crystal	system	method	remark	result
Ru(0001) with O adatoms occupying 25% of the hcp hollow sites in a (2×2) array	reaction MoCl5 → MoCl4* + Cl* at a full inhibitor layer of (dimethylamino)trimethylsilane (bound by SiMe3(NMe2) → SiC3H9* + C2H6N*; 1.1 per nm²), less one molecule per cell,, 1.76 nm² surface unit cell	r2SCAN+rVV10	an unconfirmed saddle; other bonds change too	Bader charge of the reacting Mo atom at the transition state 1.60 e; Bader charge of the reacting Cl atom at the transition state -0.49 e
amorphous WO$_{3}$ with 4.1 OH/nm² (native-oxide model for W) after O-H* + MoO$_{2}$Br$_{2}$ → O-MoO$_{2}$Br* + HBr	reaction MoO2Br* + H2 → MoHOBr(OH)*, 1.46 nm² surface unit cell	r2SCAN+rVV10	one patch of a glass that a learned potential made	Bader charge of the reacting Mo atom at the transition state 2.54 e; Bader charge of the reacting O atom at the transition state -0.94 e
clean Mo(110)	reaction C3H4F3S* → C3H4F3* + S* at a full inhibitor layer of CF3C2H4SH (bound by CF3C2H4SH → C3H4SF3* + ½ H2; 5.9 per nm²), 1.54 nm² surface unit cell	r2SCAN+rVV10	the top and products are at different molecules of the layer	Bader charge of the reacting Mo atom at the transition state 0.23 e; Bader charge of the reacting C atom at the transition state -0.18 e; Bader charge of the reacting S atom at the transition state -0.71 e
disordered RuO2 layer on Ru(0001), with 3.8 OH per nm² (a model of ruthenium's native oxide), carrying the product of O-H* + MoOF4 → O-MoOF3* + HF	reaction MoOF3* + H2 → MoHOF2* + HF, 1.57 nm² surface unit cell	r2SCAN+rVV10	one patch of a glass that a learned potential made	Bader charge of the reacting Mo atom at the transition state 2.74 e; Bader charge of the reacting F atom at the transition state -0.72 e
clean W(110)	reaction MoCl5 → MoCl4* + Cl* at a full inhibitor layer of butanal (bound by butanal → C4H7O* + ½ H2; 4.0 per nm²), less one molecule per cell,, 1.48 nm² surface unit cell	r2SCAN+rVV10	other bonds change too; the inhibitors move aside, over an unknown barrier	Bader charge of the reacting Mo atom at the transition state 1.10 e; Bader charge of the reacting Cl atom at the transition state -0.61 e
bare Ir(111)	reaction MoO2Cl2 → MoO2Cl* + Cl* at a full inhibitor layer of (dimethylamino)trimethylsilane (bound by SiMe3(NMe2) → SiC5H14N* + ½ H2; 1.9 per nm²), less one molecule per cell,, 1.59 nm² cell	r2SCAN+rVV10	-	Bader charge of the reacting Mo atom at the transition state 2.02 e; Bader charge of the reacting Cl atom at the transition state -0.47 e
amorphous Si3N4 with 4.3 NH2 and 4.3 NH per nm², carrying the product of N-H* + MoO2(acac)2 → N-MoO2(acac)* + Hacac	reaction MoO2(acac)* + H2 → MoHO(OH)(acac)*, 2.33 nm² cell	r2SCAN+rVV10	one patch of a glass that a learned potential made; the precursor's own reaction is doubtful; the reference surface relaxed to a lower form; the slab has a lower form	Bader charge of the reacting Mo atom at the transition state 2.62 e; Bader charge of the reacting O atom at the transition state -0.97 e